Calculated properties

Task: estimate the r2SCAN+rVV10 result for a neutral Si atom on Ge's site in H-passivated Ge(001)-(2×1) (1.28 nm² cell).
Answer: average Si-host bond distance d_avg (surface atomic layer) 2.42 Å, mean Si–host bond distance with Si in the 2nd atomic layer 2.41 Å, mean length of the Si atom's bonds to the host (in the third atomic layer (between the dimer rows)) 2.43 Å, mean length of the Si atom's bonds to the host (in the third atomic layer (under a dimer row)) 2.39 Å, mean length of the Si atom's bonds to the host (in the fourth atomic layer (between the dimer rows)) 2.43 Å and mean length of the Si atom's bonds to the host (in the fourth atomic layer (under a dimer row)) 2.38 Å